- CdIMgP in P3m1: PBE+D3(BJ) effective mass of electrons 0.08 m₀